First-principles data

Crystal, Space group, Case, Method, Surface energy per unit area [J/m^2]
tetragonal SrMoF6, I4/m, "(110) surface plane, film thickness 4.3 Å", SevenNet-0 (machine-learned potential), 0.34